PBEsol ΔSCF on r2SCAN+rVV10 geometries run on clean Co(0001), C atom (bonded to H, 2 C and Co; one of 5 alike) of intact adsorbed CoCp(CO)2, coverage 1.19 per nm² (remark: not checked against measurements) finished: core-level C 1s binding-energy shift (relative to C bonded to H, 2 C and Co in gaseous CoCp(CO)2, after adding the adsorbate-free surface's work function) = -1.40 eV
rev-vdW-DF2 run on reaction Cu(P(CH3)3)(acac)* → Cu(acac)* + P(CH3)3* on Al-terminated θ-CuAl2(001) precovered with 15.9 Al per nm², 1.83 nm² cell, acac: acetylacetonate (remark: this method missed its lab check on clean surfaces' barriers) finished: energy of the transition state relative to the gas-phase reactant = -2.43 eV